Simulation summary

When the (21-30)-plane 180° domain wall of wz-AlN (array of kinks spaced 2.5 cells apart on an IDB*, wall moves as the kinks move, -2% equibiaxial strain in the (0001) plane) is calculated with r2SCAN+rVV10, the mean bond distance around Al atoms in the domain interior is 1.870 Å, the avg. Al bond length, DW region is 1.861 Å and the mean Al bond length at the transition state for domain-wall motion is 1.858 Å.
When the 180° domain wall on (21-30) in wurtzite AlP (an IDB* with a kink every 2½ cells, whose step moves those kinks) is calculated with r2SCAN+rVV10, the mean bond distance around Al atoms in the domain interior is 2.368 Å, the avg. Al bond length, DW region is 2.362 Å and the mean Al bond length at the transition state for domain-wall motion is 2.357 Å.
We ran r2SCAN+rVV10 on CaTiO3 (perovskite, 8 f.u. cell, 3 Y in place of Ca, 3 Al in place of Ti) (single SQS, zero stress, space group P1) (remark: not checked against measurements) and found that its ⟨Al–X⟩ bond length is 1.914 Å, its shortest Al–X bond (X = any bonded atom) is 1.883 Å, its Al effective coordination number is 6, its largest aluminum shift from the ideal position is 0.03 Å and its largest oxygen shift from the ideal position is 0.60 Å.